Ca2Al2Te5 (P-3m1) by HLE16 (remark: doubtful) -> direction-averaged optical dielectric constant 5.589, directionally averaged long-wavelength refractive index 2.364
Sc2TiO (No. 194), on the lattice of Sc2ZrO by MS2 -> DOS near E_F (about ±0.2 eV) 0.911 states/eV per atom
ErAgTe2 (No. 113) by mBEEF (remark: doubtful: the run may have ended in a false, metastable or unconverged electronic or spin state) -> DOS near E_F (about ±0.2 eV) 0.740 states/eV per atom, degree of spin polarisation around E_F -78.02 %, largest atomic spin magnetic moment 2.583 μ_B
C13H10N4O5 (C2) by rVV10 (remark: doubtful: the k-points may have missed a band edge, or a crossing of bands) -> average electron effective mass 3.79 m_e
Cd4Hg2SeTe5 (Cm) by Stillinger-Weber (force field) (remark: without LO-TO splitting) -> maximum zone-center phonon frequency (no LO-TO splitting) 228 cm-1
Pb3SnSeTe2S (Pmm2), -1.6% biaxial strain in the (001) plane by HSE06 hybrid DFT (remark: doubtful: the cell may not be fully relaxed) -> ΔE vs. the undeformed cell 4.545 meV per atom
NaBa2PtO6 (No. 123) by SevenNet-0 (machine-learned potential) -> polycrystalline shear modulus in the Voigt-Reuss-Hill approximation 31.55 GPa, Young's modulus (Voigt–Reuss–Hill average) 85.09 GPa, single-crystal elastic constant C11 154.4 GPa, single-crystal elastic constant C12 46.20 GPa, single-crystal elastic constant C13 69.67 GPa, single-crystal elastic constant C33 168.5 GPa
Ca2Ag7AuP4 (No. 6) by r2SCAN meta-GGA -> lattice parameter a 7.883 Å, cell length b 4.160 Å, length of lattice vector c 7.979 Å, ρ 7.337 g cm⁻³, average nearest-neighbor distance 2.604 Å, β angle of the conventional unit cell 90.36 °